compound & method & remark & standard deviation over samples of the long-range migration barrier from the deepest site (charge +1) [eV] \\
\hline
interstitial hydrogen in low-density amorphous InGaZnO$_{4}$ (4.75 g/cm³) & HSE06 (relaxed in HSE06) & a learned potential made the glass; the activation energy is too high, to judge by measurements & 0.21 \\